Computed values

* the gas-phase reaction [AlMe2(SMe)]2 → 2 AlMe2(SMe): a collision-limit estimate on CCSD(T)//PBE0-D3(BJ) (remark: not checked against measurements) upper bound on log10(k∞/s⁻¹) at 200 °C 2.1, upper bound on log10(k∞/s⁻¹) at 300 °C 5.4, upper bound on log10(k∞/s⁻¹) at 400 °C 7.7
* the gas-phase reaction Pb(OH)2 → Pb(OH) + OH: a collision-limit estimate on r2SCAN-D4//PBE0-D3(BJ) (remark: not checked against measurements) upper bound on log10(k∞/s⁻¹) at 200 °C -18.5, upper bound on log10(k∞/s⁻¹) at 300 °C -12.3, upper bound on log10(k∞/s⁻¹) at 400 °C -7.9